1. Co2PdPt (P-1): EAM (force field) Debye temperature from elastic wave velocities 279.0 K
2. Ti4CuSi4 (C2/m): PBEsol Debye temperature from elastic wave velocities 618.6 K
3. Ge11C (C2): PBEsol Debye temperature from elastic wave velocities 332.9 K
4. Co4CuAg5Al4 (P-1): MACE-MPA-0 (machine-learned potential) Debye temperature from elastic wave velocities 310.5 K
5. Na5CuN2 (I4/mmm): MACE-MPA-0 (machine-learned potential) Debye temperature from elastic wave velocities 337.7 K
6. ZrAl2Si (I4/mmm): PBEsol Debye temperature from elastic wave velocities 558.7 K
7. NbFeP (Pnma): PBEsol Debye temperature from elastic wave velocities 621.8 K
8. Sr2LaSc3Sn2O12 (R3): MACE-MPA-0 (machine-learned potential) Debye temperature from elastic wave velocities 488.4 K
9. Al3BN2P2 (P3m1): PBEsol Debye temperature from elastic wave velocities 709.9 K
10. KCuTe (P-6m2): PBEsol Debye temperature from elastic wave velocities 228.8 K
11. Sr4As2ClBr (P2/m): r2SCAN Debye temperature from elastic wave velocities 228.6 K
12. CsNaHgTe2 (I-4m2): PBEsol Debye temperature from elastic wave velocities 134.7 K
13. Al2SbP (P-4m2): SOGGA11 Debye temperature from elastic wave velocities 344.6 K
14. Rb2Na2Cd2TeSe3 (Pm): r2SCAN Debye temperature from elastic wave velocities 122.0 K
15. TaMoB (Cmcm): PBEsol Debye temperature from elastic wave velocities 525.6 K
16. LaPdAuAg (R3m): PBEsol Debye temperature from elastic wave velocities 182.6 K
17. BaScAuSe3 (P2_1/m): PET-MAD-S 1.6 (machine-learned potential) Debye temperature from elastic wave velocities 218.8 K
18. TaNbWMo3 (P2_1/m): PBEsol Debye temperature from elastic wave velocities 389.7 K
19. Al2Si2S3O3 (P1): r2SCAN Debye temperature from elastic wave velocities 616.8 K
20. Ti2PdGe2 (P4/mbm): PBEsol Debye temperature from elastic wave velocities 441.6 K
21. Ta2TeSe2 (Pm): PET-OMat-S (machine-learned potential) Debye temperature from elastic wave velocities 187.6 K
22. ZrV2Mn (Immm): r2SCAN Debye temperature from elastic wave velocities 322.9 K
23. Ba4TeSe3 (Im-3m): PET-OMAD-S (machine-learned potential) Debye temperature from elastic wave velocities 190.3 K
24. Au2AgZn (P4/mmm): PBEsol Debye temperature from elastic wave velocities 173.7 K